Calculated properties

According to r2SCAN+rVV10, one triplet O2 molecule in Si44N62H26 supercell representing amorphous SiN:H with 20 at% H (transition state at the bottleneck of one cell, ring of 7 Si and 7 N atoms, centered 1.27 Å from the nearest atom of the unperturbed glass, shortest contact O–H 1.76 Å) (remark: the glass is a bond-switching model; the search can miss sites where the gas takes an electron or reacts; for the intact gas, which may also react with the glass; the gas is partly an ion, which semilocal DFT favours; some of the gas's spin passes to the glass) has a harmonic wavenumber of the guest with the glass held still (highest mode) of 1180 cm-1, a harmonic wavenumber of the guest with the glass held still (2nd highest mode) of 460 cm-1, a harmonic wavenumber of the guest with the glass held still (3rd highest mode) of 360 cm-1, a harmonic wavenumber of the guest with the glass held still (4th highest mode) of 310 cm-1 and a harmonic wavenumber of the guest with the glass held still (5th highest mode) of 300 cm-1.
According to r2SCAN+rVV10, one H2O molecule in amorphous Si44O66 cell representing SiOₓ at x = 1.5 (transition-state structure in the ring of 7 Si and 5 O forming one cell's limiting constriction, whose centre lies 2.29 Å from the nearest atom of the undistorted network, shortest contact 1.67 Å from guest H to host O) (remark: the glass is a bond-switching model) has a harmonic wavenumber of the guest with the glass held still (highest mode) of 3740 cm-1, a harmonic wavenumber of the guest with the glass held still (2nd highest mode) of 3620 cm-1, a harmonic wavenumber of the guest with the glass held still (3rd highest mode) of 1590 cm-1, a harmonic wavenumber of the guest with the glass held still (4th highest mode) of 700 cm-1, a harmonic wavenumber of the guest with the glass held still (5th highest mode) of 640 cm-1 and a harmonic wavenumber of the guest with the glass held still (6th highest mode) of 380 cm-1.